{"compound": "bare (110) face of tungsten", "system": "(cyclopentadienyl)tris(dimethylamido)hafnium adsorbed on a full inhibitor layer of 2,2,6,6-tetramethyl-3,5-heptanedione (enol) (bound by Hthd → C11H19O2* + ½ H2; 1.3 per nm²), 1.48 nm² cell", "method": "r²SCAN+rVV10", "d_min(H_molecule–W_surface) [Å]": 3.06, "precursor Hf height above the top non-hydrogen atom of the undisturbed layer [Å]": 2.2, "net charge of the adsorbed molecule by Bader charge analysis [e]": -0.01}